Mg migration by the vacancy mechanism in SnO2 [P42/mnm] (rutile, on Sn's site, paired with a vacancy of Sn, charge -6) was studied in HSE06 (remark: r2SCAN's barrier changed by -0.51 eV from the smaller supercell to the larger, so it may not be converged in the cell's size; The guest and the vacancy have formal charges of one sign, so they may repel, and be kept together only by the definition; In r2SCAN a form with the empty site further from the guest, or the host further rearranged, lies up to 1.0 eV below the lowest compact form; In r2SCAN, at the lowest form, a mostly filled level lies 0.35 eV above the host's conduction edge, so with that method's gap the defect may not hold this charge there), where its 3D migration barrier equals 1.75 eV and its max. ETS over solute jumps equals 1.65 eV.
Within HSE06, the (100) surface plane of caesium cobaltinitrite [Fm-3] (top layer a half-occupied layer of Cs, then 2 O, from the bulk band edges) is found to have a valence band maximum below the vacuum level of 6.55 eV.
Within r2SCAN with HSE06 band edges, the Zn vacancy in Zn2GaO2N [Cmc2_1] (in equilibrium with the phases into which the crystal would decompose) is found to have a defect formation energy at mid-gap of 4.62 eV.
Within r2SCAN+rVV10, a random substitutional alloy of ZnSnAs0.208Sb1.792 [I-42d] is found to have an E_form of -0.09 eV atom⁻¹.
A random substitutional alloy of Zr0.767Hf0.233S3 [P2_1/m] was studied in r2SCAN+rVV10, where its ΔE_mix equals 0.1 meV per atom, its mixing enthalpy interaction parameter equals 0.002 eV per shared site, its density equals 4.14 g/cm^3 and its relative volume deviation from Vegard's law equals 0.0 %.
Within r2SCAN, the (001) surface plane of BaZn(CN2)2 [Pbca] (top layer N, then C) is found to have a surface energy γ of 0.81 J/m².
Within r2SCAN with HSE06 band edges, K incorporated on the Ba sublattice in yavapaiite-type BaSn(PO4)2 (remark: further charges may be stable) is found to have a zero-phonon energy for electron capture at a centre of charge 0 of 4.36 eV, a relaxation energy E_rel (electron capture, initial charge 0) of 1.43 eV, an average phonon energy ⟨ħω⟩ for electron trapping at a defect of charge 0 of 83 meV, a HR factor S, lower limit (e⁻ capture, charge state 0) of 17.1, a classical CC-diagram barrier to nonradiative electron trapping by a defect of charge 0 of 1.50 eV and an emission maximum assuming radiative electron capture by a center of charge 0 of 2.93 eV.
Within r2SCAN, the (0001) surface plane of LaZnSn [P6_3/mmc] (top layer La, then Zn and, on the other side, top layer Zn, then Sn) is found to have a mean surface energy γ of 1.23 J/m² and a mean tensile surface stress τ (in-plane average) of 0.4 N/m.
The (010) surface plane of MgBe2Se3 [Cc] (top layer MgBeSe, then Se, from the bulk band edges) was studied in HSE06, where its E_vac − E_CBM equals 2.76 eV.
Within r2SCAN+rVV10 with HSE06 band edges, Fe incorporated on the As sublattice in InAsSe3 [Cmc2_1] is found to have a zero-phonon energy for electron capture at a centre of charge 0 of 0.72 eV, a relaxation energy E_rel (electron capture, initial charge 0) of 0.20 eV, an average phonon energy ⟨ħω⟩ for electron trapping at a defect of charge 0 of 21 meV, a HR factor S, lower limit (e⁻ capture, charge state 0) of 9.7, a classical CC-diagram barrier to nonradiative electron trapping by a defect of charge 0 of 0.33 eV and an emission maximum assuming radiative electron capture by a center of charge 0 of 0.52 eV.
Within r2SCAN with HSE06 band edges, Ca on Dy's site in Dy2O3 [Ia-3] (site 8a at 0 0 0) (remark: further charges may be stable; 4f levels left out) is found to have an acceptor ionization energy (0/1-) of 0.98 eV and a (0/1-) CTL below the CBM of 4.51 eV.
Within r2SCAN with HSE06 band edges, interstitial O in BaGa4O7 [Pmn21] (remark: further charges may be stable) is found to have a number of unpaired electrons (q = +1) of 1, a number of unpaired electrons (q = 0) of 0.00 and a number of unpaired electrons (q = -2) of 0.00.